Simulation summary

| compound | symmetry | system | theory | remark | ordinary ⟨RH⟩ (295 K, B → 0, orientation average) [×10⁻¹⁰ m³/C] |
|---|---|---|---|---|---|
| AgMo6Te6 | C2/m | r2SCAN structure, axes b < c < a | PBEsol + Boltzmann transport with a constant relaxation time | the same calculation in r2SCAN missed its lab check on Hall coefficients for a constant mean free path; without dispersion, so weakly bound layers or chains may lie too far apart; the mean Hall coefficient's sign depends on the scattering that is assumed; so anisotropic that a polycrystal's value can lie far from the mean | -3.59 |